- SrCa(CO3)2 in Pmc21: r2SCAN+rVV10 sphericity of the equilibrium shape 0.92